DFT results

Calculations on tBuNH2 adsorbed on bare Ru(0001) (intact molecule, surface coverage 0.99 nm^-2) with r2SCAN+rVV10 yield a net Bader charge on the adsorbate of 0.11 e and a work function change on adsorption of -1.37 eV.
Calculations on CH₃OH* → CH₂OH* + H* on Ir(111) precovered with 3.9 F/nm² (1.03 nm² of surface per periodic cell) with optB88-vdW//rev-vdW-DF2 (remark: not checked against measurements) yield a reaction energy (each species adsorbed separately) of 0.04 eV.
With DFT (r2SCAN), we obtain for the Σ11 (77-1)/(-5-57)[1-10] asymmetric tilt grain boundary in rock-salt TiN a radius of the largest interstitial hole, to the nearest nucleus of 2.20 Å.
With PBEsol ΔSCF on r2SCAN+rVV10 geometries, we obtain for a Cl atom (in ClHSi; bonded to Si; accepting an H bond from O) of the adsorbed product of the step O-H* + O-SiHCl2* → (O)2SiHCl* + HCl (earlier: SiHCl3 binds at O-H and loses Cl as HCl) on amorphous InGaZnO₄ with 6.9 OH groups/nm² (adsorbate coverage of 0.86 per nm²) (remark: its lab check passed, but had no case like this; one small patch, and a learned potential made the glass; the surface is metastable, as it has a lower form; the product may have lower forms) a core-level Cl 2p3/2 binding energy (from the vacuum level of the adsorbate-free surface, calibrated to one measured line) of 204.43 eV.